- I₂InNbP₂ (P2/m): PBE+D3(BJ) shortest distance from Nb to its first shell of neighbours 2.446 Å, longest distance from Nb to its first shell of neighbours 2.446 Å
- rhombohedral LaAlO3 (R-3c): PBEsol density 6.583 g/cm³, mean distance to the nearest neighbour 2.016 Å, lattice constant a 5.353 Å, lattice constant c 13.05 Å, shortest distance from Al to another atom 1.899 Å [expt.: density 6.532 g/cm³ (perovskite, from unit-cell volume), a = 3.792 Å (pseudocubic, 298 K, pseudocubic cell)]
- MoTe₈Ti₂W (P6̄m2): r²SCAN+rVV10 computed band gap 0.00 eV
- FeP₂S₆V (C2), at 1 GPa: rVV10 lattice constant a 5.815 Å, lattice constant b 10.43 Å, lattice constant c 6.534 Å, density 3.162 g/cm³, mean distance to the nearest neighbour 2.137 Å, shortest distance from Fe to its first shell of neighbours 2.406 Å
- Co2PtNi2 (R3m), +1.2% biaxial strain in the (0001) plane: PBEsol strain normal to the (0001) plane -0.775 %
- GeMgO₆SiZn (R3), +1.5% biaxial strain in the (0001) plane: rigid-ion Morse (force field) volume 9.7 Å³ per atom
- SrMg2Pb (P4/mmm): WC density of states within about 0.2 eV of the Fermi level 0.517 states/eV per atom, mean Fermi velocity 6.329 10⁵ m/s
- CdI₂ (R3̄m): LDA (remark: doubtful: it includes the strain energy of another functional's geometry) formation energy -0.87 eV per atom [expt.: CdI2 (phase not stated): formation enthalpy -48.4 kcal/mol, or -0.6996 eV/atom (298 K)]